crystal  symmetry  method  surface energy for the energetically favored orientation and termination [J/m2]  Φ (lowest-energy face, lowest-energy termination) [eV]
Ta3S4  P63/m, #176  r2SCAN  0.34  4.79